Simulation summary

Calculations on a single Ir adatom supported on a MoSe<sub>2</sub> monolayer sheet with transition-state theory on rev-vdW-DF2 with r²SCAN+rVV10's prefactor (remark: the same calculation in r2SCAN+rVV10 missed its lab check on barriers) yield a k<sub>hop</sub> per path along the easiest direction (T = 25 °C) of 1e-06 s⁻¹, a k<sub>hop</sub> per path along the easiest direction (T = 100 °C) of 0.0065 s⁻¹, a k<sub>hop</sub> per path along the easiest direction (T = 250 °C) of 140 s⁻¹ and a k<sub>hop</sub> per path along the easiest direction (T = 400 °C) of 36000 s⁻¹.
Calculations on BAs [F-43m] (fully relaxed (001)[100] shear deformation) with DFT-r2SCAN yield an interatomic distance of the most elongated B-As neighbor pair at 37.2% applied shear strain of 2.294 Å, an interatomic distance of the most elongated B-As neighbor pair at 38.5% applied shear strain of 2.299 Å, an interatomic distance of the most elongated B-As neighbor pair at 40.2% applied shear strain of 2.303 Å and an interatomic distance of the most elongated B-As neighbor pair at 42% applied shear strain of 2.292 Å.
Calculations on a surface Al atom (bonded to 3 N, and to C of the adsorbate; 1.7 Å below the adsorbate-free surface's top heavy atom; Al-N 1.88 Å, Al-adsorbate C 2.13 Å) beside intact adsorbed GaMe3 on F-covered AlN(0001) (3 F per 4 topmost Al) (adsorbate coverage of 1.00 per nm²) with HSE06 ΔSCF on r²SCAN+rVV10 geometries (remark: its lab check passed, but had no case like this; the slab has an unscreened polarization field; the slab's own field lowers the top's lines by roughly 0.55 eV against the substrate's; its calibration, in a metal, may not carry over; at best metastable, as a reacted form is lower; a bond of the surface opens) yield an Al 2p3/2 binding energy (referenced to the vacuum level of the adsorbate-free surface, calibrated to one measured line) of 80.43 eV.
With rev-vdW-DF2//r²SCAN+rVV10, we obtain for the reaction Sn* + 4 F* + NMe3(g) → Sn vacancy + SnF4(NMe3)(g) at a top Sn atom (originally bonded to 5 O and 1 F) on fluorinated rutile SnO2(110), with 9.3 F per nm² (1.29 nm² cell) (remark: not checked against measurements; sensitive to the slab's thickness) a total reaction energy per atom removed of 3.26 eV.
Calculations on the aqueous cleavage of the Si-N bond of Si(OH)3-NHSi(NH2)3 (a cluster model of silicon nitride) by H3PO4 (3 further explicit waters, etchant at 1 mol/L, an alternative to the lowest path found, associative path) with r²SCAN-D4/SMD//B3LYP-D4 (remark: this method missed its lab check; ωB97M-V's Si-N barriers are far below those from measured etch rates) yield a ΔG‡ at 25 °C (maximum rise in G from the reactants or any prior minimum) of 51.7 kJ/mol.
With DFT-r2SCAN, we obtain for a doubly H-occupied O vacancy in amorphous indium gallium oxide (In/Ga = 1/5) (remark: a learned potential made the glass; not checked against measurements; the RPA puts such levels lower in energy) a spread (1σ) of the +2/0 defect transition level over sites of 0.23 eV and a spread (1σ) of the +2/0 defect transition level over sites, once any downhill hop has occurred in each charge state of 0.24 eV.
With ωB97M-V/SMD//B3LYP-D4, we obtain for the aqueous cleavage of the Si-O bond of Si(OH)3-OSi(OH)3 (a cluster model of SiO2) by HF (1 further explicit water, etchant at 1 mol/L, associative path) (remark: this method missed its lab check) a ΔG‡ at 25 °C (maximum rise in G from the reactants or any prior minimum) of 65.9 kJ/mol, a log10 of the per-bond transition state theory rate in s⁻¹ at 25 °C in 1 M etchant of 1.2 and a dilute-limit log k at 25 °C (k = second-order Eyring rate constant per bond in M⁻¹ s⁻¹) of 1.2.
Calculations on an In atom (neighbours O at 2.13, 2.14, 2.17, 2.25 and 2.30 Å; H at 1.94 Å; nearest metal In at 3.16 Å; 1.94 Å from the defect) at an O vacancy holding one H (charge 0; as H on metal; the missing O was bonded to 3 In; nearest metals In at 2.0 Å, In at 2.1 Å, Ga at 2.4 Å, In at 2.6 Å and Ga at 3.1 Å) in amorphous In-Ga-Zn oxide (In:Ga:Zn = 2:3:1) with LAK on r²SCAN geometries (remark: a learned potential made the glass; it may ionize in a larger cell; this form is never the stable one in HSE06) yield a s-projected atomic spin population (PAW sphere) of 0.009 electrons, a p spin population ρ<sub>p</sub> inside the atom's PAW sphere of 0.010 electrons and a n<sub>d</sub>↑ − n<sub>d</sub>↓ in the atom's PAW sphere of 0.003 electrons.
With RPBE on r²SCAN geometries, we obtain for vacancy-mediated ruthenium diffusion in NiAl intermetallic [Pm-3m] (Ru_Al + V_Al start, lowest-energy pair with Ru on the Ni site, rich limits from the elemental phases or spontaneous vacancy formation, competing phases ignored) (remark: the same calculation in r2SCAN missed its lab check; a lower, disordered structure isn't counted; an upper bound; diffusion in real samples may be far faster) an E<sub>a</sub> for diffusion, equilibrium c<sub>v</sub>, Ni-rich of 2.41 eV and an E<sub>a</sub> for diffusion, equilibrium c<sub>v</sub>, Al-rich of 3.45 eV.
Calculations on the gas-phase abstraction Ru(acac)3 + H → Ru(CH3C(O)CHC(CH2)O)(acac)2 + H2 (acac: acetylacetonate) with PBE0-D3(BJ)//ωB97X-D3(BJ) (remark: the same calculation in ωB97M-V missed its lab check on transition metals' reaction enthalpies) yield a H(products) − H(reactants) at 298 K of -43.5 kJ/mol.
Calculations on a Cl atom (bonded to 2 Zn of the surface) of reacted BCl3 (split into BCl2 (on O and Zn) and Cl (on Zn)) on bare wurtzite ZnO(10-10) (coverage 0.75 per nm²) with HSE06 ΔSCF on r²SCAN+rVV10 geometries (remark: not checked against measurements; other products may be lower) yield a Cl 2p3/2 binding energy shift relative to Cl bonded to B in gas-phase BCl<sub>3</sub> of -3.15 eV.
With RPBE, we obtain for Si DB with Si_2O backbonding near the HfO<sub>2</sub>/Si(001) interface (0.4 Å into the Si from interface 1, the upper (001) face of Si against HfO2, total charge 0, reaction: Si• + HCl → Si-Cl + H) (remark: one path at one site in one model; the released atom ends up bonded, not free; a doubtful saddle; no saddle lies above both ends; more than one step, with one saddle converged; r2SCAN's zero-point terms may not suit the hybrids; not checked against measurements) a ΔE<sub>TS</sub> vs. DB⁰ + HCl(g) of 1.64 eV.
With rev-vdW-DF2, we obtain for the reaction Al(CH3CH(CH2)CH3)Cl* → AlCl* + CH3CH(CH2)CH3* on Al/Cu-terminated η2-CuAl(001) (axes b < c < a) (remark: this method puts whole depositions too far uphill) a reaction energy with each species adsorbed separately of -0.01 eV.
Calculations on the etch step (*O)3SiCl + HCl(g) → (*O)2SiCl2 + *OH (HCl breaking the Si-O back bond) on Cl-terminated α-cristobalite SiO<sub>2</sub>(101) (4.9 Cl nm⁻²) (1.63 nm² slab model) with HSE06-D3(BJ)//r²SCAN+rVV10 with a CCSD(T) cluster correction (remark: r2SCAN+rVV10 missed its lab check on barriers) yield an energy barrier from the adsorbed reactants to the transition state of 1.82 eV, a TS energy relative to isolated reactants of 1.65 eV, a reverse activation barrier of 0.70 eV and an overall energy barrier (largest rise from any state to a later one) of 1.82 eV.
With RPBE//rev-vdW-DF2, we obtain for the reaction BHOC(CF3)(CHC(CF3)(O))* → hfac* + BH* on Ir(100) (hfac: hexafluoroacetylacetonate) a forward barrier E<sub>a</sub>,fwd, referenced to the adsorbed reactant of 0.65 eV.
Calculations on the ligand transfer Cl* + H(Me2amd) → Me2amd* + HCl (Me2amd = N,N'-dimethylacetamidinate), which hands Me2amd to the added Co atom (originally bonded to 4 Cl) on CoCl<sub>2</sub> (10-14) with one CoCl<sub>2</sub> unit added (A = 1.49 nm² per surface cell) with RPBE//r²SCAN+rVV10 (remark: r2SCAN+rVV10 missed its lab check on barriers) yield an intrinsic activation energy (relative to the adsorbed reactant) of 1.52 eV, a transition state energy with respect to the separated reactants of 0.61 eV, a reverse barrier from the adsorbed products of 0.28 eV and an overall energy barrier, desorption included (largest energy rise from any state to any later state) of 1.52 eV.